Calculated properties

| Compound | Case | Method | Remark | Enthalpy relative to the separated reactants at 298 K [kJ mol⁻¹] |
|---|---|---|---|---|
| product-side complex in the gas-phase protolytic ligand exchange Pt(OH)F5 + H2O → Pt(OH)2F4 + HF | spin triplet | PW6B95-D3(BJ)//ωB97X-D3(BJ) | not checked against measurements; strong spin-orbit coupling is left out | -78.6 |
| intermediate of the gas-phase ligand exchange TaH3Cp2 + AlCl3 → TaH3CpCl + AlCpCl2 | singlet state, old and new bonds both present | PBE0-D3(BJ)//ωB97X-D3(BJ) | not checked against measurements | 51.0 |
| reactant complex of the gas-phase abstraction Co(tmeda)Cl2 + Cl → Co(CH3N(CH2)CH2CH2N(CH3)CH3)Cl2 + HCl | triplet; tmeda: tetramethylethylenediamine | r2SCAN-D4//ωB97X-D3(BJ) | not checked against measurements | -163.6 |
| precursor complex in the gas-phase ligand metathesis of HfHI3 with AlH3 giving HfH2I2 and AlH2I | singlet spin state | PW6B95-D3(BJ)//ωB97X-D3(BJ) | not checked against measurements | -179.2 |
| product complex for the gas-phase ligand-exchange reaction NiCl2 + In(CH3)3 → Ni(CH3)Cl + In(CH3)2Cl | spin triplet | PW6B95-D3(BJ)//ωB97X-D3(BJ) | not checked against measurements | -151.3 |
| intermediate of the gas-phase protolysis IrCl(CO)3 + CH3CH(CH3)OH → Ir(CH3CH(CH3)O)(CO)3 + HCl | singlet, whose only reacting bonds are the old H-O and the new Ir-O, off the path | PBE0-D3(BJ)//ωB97X-D3(BJ) | not checked against measurements | 35.4 |
| an intermediate of the gas-phase reaction Mo(N(CH3)2)4 + cyclo[NHSiH2NHSiH2] → Mo(NHSiH2NHSiH2N(CH3)2)(N(CH3)2)3 | singlet, with both the old and the new bonds; second reactant: a molecular model of a silazane ring of two Si; surface modeled: silicon nitride | PBE0-D3(BJ)//ωB97X-D3(BJ) | not checked against measurements; a structure keeps a stray imaginary mode | -40.3 |
| intermediate minimum on the potential energy surface for the gas-phase ligand exchange Rh(CH2CHCH2)3 + Zn(C2H5)2 → Rh(CH2CHCH2)2(C2H5) + Zn(CH2CHCH2)(C2H5) | singlet spin state, has both the bonds the reaction breaks and those it forms, lies off the path | ωB97M-V//ωB97X-D3(BJ) | not checked against measurements | 3.7 |
| product complex of the gas-phase abstraction Ni(tmeda)Cl2 + NH2 → Ni(CH3N(CH2)CH2CH2N(CH3)CH3)Cl2 + NH3 | doublet; tmeda: tetramethylethylenediamine | PBE0-D3(BJ)//ωB97X-D3(BJ) | not checked against measurements; spin-contaminated | -153.4 |
| product complex for the gas-phase ligand-exchange reaction HfI4 + Zn(C2H5)2 → Hf(C2H5)I3 + Zn(C2H5)I | singlet spin state | r2SCAN-D4//ωB97X-D3(BJ) | not checked against measurements | -52.4 |
| reactant complex of the gas-phase ligand exchange Ir(acac)(cod) + BCl3 → Ir(cod)Cl + BCl2OC(CH3)(CHC(CH3)(O)) | singlet; acac: acetylacetonate, cod: 1,5-cyclooctadiene | ωB97M-V//ωB97X-D3(BJ) | not checked against measurements | -44.6 |
| an intermediate of the gas-phase ligand exchange Co(Me-amd)2 + BH3 → CoH(Me-amd) + BH2N(C(CH3)(NCH3))(CH3) | quartet, with both the old and the new bonds; Me-amd: N,N'-dimethylacetamidinate | ωB97M-V//ωB97X-D3(BJ) | not checked against measurements | -227.9 |
| precursor complex in the gas-phase ligand metathesis of WH(O)Cl3 with BH3 giving WH2(O)Cl2 and BH2Cl | singlet spin state | PBE0-D3(BJ)//ωB97X-D3(BJ) | not checked against measurements | -95.2 |
| product complex of the gas-phase protolysis Ru(C2H5)Cp(CO)2 + PH3 → Ru(C2H5)(PH2)(CO)2 + CpH | singlet spin state | PW6B95-D3(BJ)//ωB97X-D3(BJ) | not checked against measurements | 87.7 |
| an intermediate of the gas-phase ligand exchange TiHCpCl2 + BH3 → TiH2CpCl + BH2Cl | singlet, with both the old and the new bonds | ωB97M-V//ωB97X-D3(BJ) | not checked against measurements | -84.8 |
| reactant complex of the gas-phase abstraction Rh(EtCp)(CO)2 + Br → Rh(cyclo[C(CHCH3)CHCHCHCH])(CO)2 + HBr | spin multiplicity 2 | ωB97M-V//ωB97X-D3(BJ) | not checked against measurements | -110.3 |
| InF3···H2O2 precursor complex on the gas-phase protolysis pathway to In(OOH)F2 + HF | singlet spin state | r2SCAN-D4//ωB97X-D3(BJ) | not checked against measurements | -100.0 |
| reactant complex of the gas-phase oxidative addition Ru(tmm)(CO)2 + Cl2 → Ru(tmm)Cl2(CO)2 | singlet; tmm: trimethylenemethane | PBE0-D3(BJ)//ωB97X-D3(BJ) | not checked against measurements | -74.3 |
| pre-reactive complex in the gas-phase reaction of GaF3 with (CH3)2NNH2 forming Ga(CH3N(CH3)NH)F2 and HF | singlet spin state | PW6B95-D3(BJ)//ωB97X-D3(BJ) | not checked against measurements | -170.8 |
| the reactant complex of the gas-phase protolysis NbBr5 + HN(CH3)2 → Nb(N(CH3)2)Br4 + HBr | singlet | PBE0-D3(BJ)//ωB97X-D3(BJ) | not checked against measurements | -110.2 |
| the reactant complex of the gas-phase abstraction Mo(PhEt)2 + CH3 → Mo(cyclo[C(CHCH3)CHCHCHCHCH])(PhEt) + CH4 | doublet; PhEt: ethylbenzene | ωB97M-V//ωB97X-D3(BJ) | not checked against measurements | -5.9 |
| intermediate complex in the gas-phase conversion of RuF5 and Si2Cl6 into Ru(SiCl3)F4 and SiCl3F | quartet, whose only reacting bonds are the old Ru-F and the new Si-F | r2SCAN-D4//ωB97X-D3(BJ) | not checked against measurements | -90.8 |
| pre-reactive complex in the gas-phase reaction of AlH(CH3)2 with (CH3)3CNH2 forming Al((CH3)3CNH)(CH3)2 and H2 | singlet spin state | PW6B95-D3(BJ)//ωB97X-D3(BJ) | not checked against measurements | -115.9 |
| intermediate of the gas-phase oxidative addition Ru(dmbd)(CO)2 + PH3 → RuH(dmbd)(PH2)(CO)2 | singlet, with both the old and the new bonds; dmbd: 2,3-dimethylbutadiene | ωB97M-V//ωB97X-D3(BJ) | not checked against measurements | -71.1 |
| the reactant complex of the gas-phase oxidative addition MoCp2 + GeH4 → MoH(GeH3)Cp2 | triplet | r2SCAN-D4//ωB97X-D3(BJ) | not checked against measurements | -8.7 |
| an intermediate of the gas-phase reaction Zr(N(CH3)2)4 + Si(NH2)4 → Zr(N(CH3)2)3(NH2) + Si(NH2)3(N(CH3)2) | singlet, with both the old and the new bonds; second reactant: a molecular model of an amino group; surface modeled: silicon nitride | r2SCAN-D4//ωB97X-D3(BJ) | not checked against measurements | -56.1 |
| PtF6···CH3CH2OH precursor complex on the gas-phase protolysis pathway to Pt(CH3CH2O)F5 + HF | spin triplet | r2SCAN-D4//ωB97X-D3(BJ) | not checked against measurements; strong spin-orbit coupling is left out | -115.4 |
| product complex for the gas-phase ligand-exchange reaction Mo(CH3)3F3 + Al(CH3)3 → Mo(CH3)4F2 + Al(CH3)2F | singlet spin state | PW6B95-D3(BJ)//ωB97X-D3(BJ) | not checked against measurements | -193.4 |
| pre-reactive complex of the gas-phase protonolysis reaction RuOF4 + HN(CH3)2 -> RuO(N(CH3)2)F3 + HF | singlet spin state | r2SCAN-D4//ωB97X-D3(BJ) | not checked against measurements | -134.3 |
| product complex of the gas-phase protolysis Ru(Me-amd)2(CO)2 + HCl → Ru(Me-amd)Cl(CO)2 + HMe-amd | singlet; HMe-amd: N,N'-dimethylacetamidine, Me-amd: N,N'-dimethylacetamidinate | r2SCAN-D4//ωB97X-D3(BJ) | not checked against measurements | -119.3 |
| reactant complex of the gas-phase abstraction Rh(EtCp)(CO)2 + NH2 → Rh(cyclo[C(CHCH3)CHCHCHCH])(CO)2 + NH3 | spin multiplicity 2 | PBE0-D3(BJ)//ωB97X-D3(BJ) | not checked against measurements | -15.2 |
| the product complex of the gas-phase silylation Ta(N(CH3)2)5 + Si2H6 → Ta(N(CH3)2)4(SiH3) + SiH3N(CH3)2 | singlet | PBE0-D3(BJ)//ωB97X-D3(BJ) | not checked against measurements | 0.5 |